DFT results

## β-MgCl2, hole transport
HSE06 with spin–orbit coupling results
Seebeck coefficient at 300 K and a carrier concentration of 1e+18 cm⁻³: 604 uV/K
Seebeck coefficient at 300 K and a carrier concentration of 1e+19 cm⁻³: 406 uV/K
Seebeck coefficient at 300 K and a carrier concentration of 1e+20 cm⁻³: 213 uV/K
Seebeck coefficient at 300 K and a carrier concentration of 1e+21 cm⁻³: 62 uV/K

## tetragonal SrSnTe2 [P4/mmm, No. 123], hole transport
HSE06 with spin–orbit coupling results
Seebeck coefficient at 300 K and a carrier concentration of 1e+18 cm⁻³: 240 uV/K
Seebeck coefficient at 300 K and a carrier concentration of 1e+19 cm⁻³: 99 uV/K
Seebeck coefficient at 300 K and a carrier concentration of 1e+20 cm⁻³: 80 uV/K

## rhombohedral RbHoS2 [R-3m, No. 166], free carriers (electrons)
r2SCAN with spin–orbit coupling results
Seebeck coefficient at 300 K and a carrier concentration of 1e+18 cm⁻³: -530 uV/K
Seebeck coefficient at 300 K and a carrier concentration of 1e+19 cm⁻³: -333 uV/K
Seebeck coefficient at 300 K and a carrier concentration of 1e+20 cm⁻³: -151 uV/K
Seebeck coefficient at 300 K and a carrier concentration of 1e+21 cm⁻³: -41 uV/K

## monoclinic La2PdS3 [C2/c, No. 15], hole transport
r2SCAN with spin–orbit coupling results
Seebeck coefficient at 300 K and a carrier concentration of 1e+18 cm⁻³: 596 uV/K
Seebeck coefficient at 300 K and a carrier concentration of 1e+19 cm⁻³: 399 uV/K
Seebeck coefficient at 300 K and a carrier concentration of 1e+20 cm⁻³: 207 uV/K
Seebeck coefficient at 300 K and a carrier concentration of 1e+21 cm⁻³: 42 uV/K